Formula & Space group & System & observed & Functional & Result \\
\hline
WCs$_4$S$_5$ & P2$_1$/m, No. 11 & - & - & G₀W₀@HSE06 & smallest direct quasiparticle gap from G0W0 on top of HSE06 2.37 eV; smallest vertical gap relative to the band gap E$_g$, both from HSE06-based G₀W₀ 0.06 eV \\
FeCsSe$_2$ & Immm, No. 71 & - & - & DFT-r2SCAN & crystal density 4.36 g cm⁻³; energy relative to competing phases -61 meV per atom; atomisation energy per atom 3.59 eV per atom \\
Bi$_3$O$_2$SeSCl & P4/nmm, No. 129 & - & - & r2SCAN+rVV10 & mean atomic volume 21.2 Å³/atom \\
Ba2ThGeO6 & Fm-3m, no. 225 & (311)-oriented surface & - & DFT-r2SCAN & specific surface energy 1.03 J/m^2 \\
MnRu & Pm-3m & (110) surface & - & DFT-r2SCAN & specific surface energy 2.46 J/m^2 \\
MnAlF7 & P21/c & - & - & r2SCAN+U & compression modulus 24 GPa \\
AlScMnSe$_4$ & P3m1, No. 156 & - & - & r2SCAN+rVV10 & mean atomic volume 24.2 Å³/atom \\
SnGaSb & P6$_3$/mmc, No. 194 & - & - & r2SCAN+rVV10 & modulus of rigidity (G) 28 GPa; tensile modulus 71 GPa \\
Sr$_5$B$_2$C$_4$ & P4/m, No. 83 & - & - & DFT-HSE06 & calculated E$_{gap}$ 0.00 eV \\
Mo$_8$SrO$_{12}$ & P4/mnc, No. 128 & - & - & DFT-r2SCAN & crystal density 6.65 g cm⁻³; energy relative to competing phases 26 meV per atom; atomisation energy per atom 5.88 eV per atom; Fermi-level density of states 0.34 per eV per atom \\
Al$_2$Te$_3$ & Cc, No. 9 & - & Al2Te3 (phase not stated): band gap 2.5 eV & r2SCAN+rVV10 & calculated E$_{gap}$ 1.72 eV \\
RuReCeB$_6$(110) & Imm2, No. 44 & - & - & DFT-r2SCAN & specific surface energy 1.98 J/m^2 \\
LiYZn2S4 & P-3m1 & (0001) surface & - & r2SCAN+rVV10 & IP 4.66 eV \\
CdOI2 & P-1 & - & - & r2SCAN+rVV10 & mean atomic volume 28.5 Å³/atom \\
Zn$_2$CuCoMgAs$_3$ & R$\bar{3}$m, No. 166 & - & - & r2SCAN+rVV10 & crystal density 6.11 g cm⁻³; energy relative to competing phases 135 meV per atom; atomisation energy per atom 3.14 eV per atom; Fermi-level density of states 0.32 per eV per atom \\
Mo$_5$VFe$_4$Na$_9$O$_{28}$ & R3m, No. 160 & - & - & r2SCAN+U & calculated E$_{gap}$ 2.34 eV \\
Ti$_2$ZrN$_4$ & Pnma, No. 62 & - & - & DFT-r2SCAN & crystal density 5.44 g cm⁻³; energy relative to competing phases 49 meV per atom; atomisation energy per atom 6.58 eV per atom \\
ZnSiO$_2$ & R$\bar{3}$m, No. 166 & - & - & DFT-r2SCAN & mean atomic volume 12.5 Å³/atom \\
Cu4WO5 & P42/mnm & - & - & DFT-r2SCAN & mean atomic volume 13.2 Å³/atom \\
GeIrO$_4$ & P$\bar{4}$2$_1$m, No. 113 & - & - & DFT-r2SCAN & calculated E$_{gap}$ 0.00 eV \\
MnMoC(110) & P4/mmm, No. 123 & - & - & DFT-r2SCAN & specific surface energy 1.60 J/m^2 \\
Pr$_2$B$_4$O$_8$ICl & P1, No. 1 & - & - & r2SCAN+rVV10 & formation energy -2.83 eV per atom \\
VGa$_2$CuN$_4$ & Pm, No. 6 & - & - & DFT-r2SCAN & crystal density 5.39 g cm⁻³; energy relative to competing phases 161 meV per atom; atomisation energy per atom 4.68 eV per atom; Fermi-level density of states 0.12 per eV per atom \\
MnAcNdLaPO$_3$Te & P4/nmm, No. 129 & - & - & DFT-HSE06 & mean atomic volume 20.9 Å³/atom \\
MgAg4Bi2 & P-3 & - & - & r2SCAN+rVV10 & crystal density 9.04 g cm⁻³; energy relative to competing phases 55 meV per atom; atomisation energy per atom 2.82 eV per atom; Fermi-level density of states 0.29 per eV per atom \\
BeFe$_5$B$_2$(310) & I4/mcm, No. 140 & - & - & DFT-r2SCAN & workfunction 4.50 eV \\
Fe$_2$O$_5$As & P2/c, No. 13 & - & - & r2SCAN+U & spin polarisation of the current along its most favourable direction 0.00 %; maximum altermagnetic spin splitting 0.00 eV; average altermagnetic spin splitting 0.000 eV; energy gain of the most stable altermagnetic configuration over the lowest non-altermagnetic one 0.0 meV per magnetic atom \\
CrHfP(210) & Pnma, No. 62 & - & - & DFT-r2SCAN & specific surface energy 1.76 J/m^2 \\
SbI2Cl & Pnma & - & - & DFT-HSE06 & calculated E$_g$^dir 3.22 eV \\
VNb$_2$O$_3$ & P4/mmm, No. 123 & - & - & r2SCAN+rVV10 & calculated E$_{gap}$ 0.00 eV \\
GaGeCO6 & Cmce & - & - & r2SCAN+rVV10 & maximum magnetic moment on an individual atom 0.57 μB; μ$_{0M}$ 0.00 T; min(E$_{non}$-FM) − E$_{FM}$ -2 meV per magnetic atom \\
P4O9 & P21/m & - & - & DFT-HSE06 & calculated E$_{gap}$ 6.36 eV \\